ZnAl(110) surface in P4/mmm, 7.9 Å slab by SevenNet-l3i5 (machine-learned potential) → surface energy per unit area 0.70 J/m2
SrTiF₆(110) surface in Fm3̄m, 9.1 Å slab by DFT-PBEsol → electron affinity χ 4.81 eV
Pb₂CdSeTe₂(112̄0) surface in P3m1, 8.7 Å slab by BLYP → ionization energy 4.59 eV
Ga₇P₆As in R3m, neutral Cu in an interstitial position, 42-atom cell, μ_i = μ_i(pure element) by PET-MAD-S 1.6 (machine-learned potential) → defect formation enthalpy ΔH_f 1.55 eV
MnFeNi₆ in P4/mmm, neutral Ni-site vacancy (next to 4 Fe and 8 Ni), supercell size: 32 atoms by DFT-PBEsol → average displacement of first-nearest-neighbor atoms away from the defect site -0.029 Å, maximum atomic displacement in the host lattice 0.046 Å
LaCu₂Al₃ in P6/mmm by DFT-PBEsol → density of states N(E) averaged over approximately E_F ± 0.4 eV 0.327 states/eV per atom
NbPd₉Ag₂ in P4/mmm by DFT-PBEsol → density of states N(E) averaged over approximately E_F ± 0.4 eV 0.835 states/eV per atom
Ra₂Bi₃SbO₁₂ in C2 by OFR2 (remark: doubtful: it includes the strain energy of another functional's geometry) → energy of mixing ΔE_mix (reference states: RaBi₂O₆ and RaSb₂O₆, both in space group P3̄1m) 1.782 meV atom⁻¹
Pd₂InPb₃ in Fmm2 by DFT-r2SCAN → V/N 22.8 Å³ per atom
ordered GaP₀.₇₅Sb₀.₂₅ in P1, Si substituting for Sb, on 1 of 4 sublattice sites by DFT-HSE06 (remark: doubtful: the cell isn't fully relaxed) → calculated largest spacing between adjacent energy levels near the Fermi level 0.808 eV, calculated energy of the lowest unoccupied state relative to the highest occupied state 0.000 eV
Sn2Si5C2Ge5 in P1 by GFN1-xTB (tight binding) → density of states N(E) averaged over approximately E_F ± 0.4 eV 0.136 states/eV per atom
YIrO4 in P21/c, (001) surface, 7.2 Å film by DFT-PBEsol → ionization energy 4.91 eV
Cu₂ZnO₄ in C2/c, neutral antisite Cu on the Zn sublattice, supercell size: 28 atoms by DFT-HSE06 → calculated largest spacing between adjacent energy levels near the Fermi level 1.637 eV, calculated energy of the lowest unoccupied state relative to the highest occupied state 1.637 eV, M_tot per cell 1 μ_B, maximum atom-resolved spin moment 0.767 μ_B
Ca₂AgCu₂ in C2/c by DFT (LDA) (remark: doubtful: it includes the strain energy of another functional's geometry) → formation energy per atom -0.17 eV/atom
GeI₂ in P6₃mc, nanosheet, 2-layer slab by rev-vdW-DF2 → electron affinity χ 3.67 eV
BaZnSn₂ in C2/c, Au substituting for Zn, on 1 of 8 sublattice sites by PET-OMat-S (machine-learned potential) → energy of substitution -0.67 eV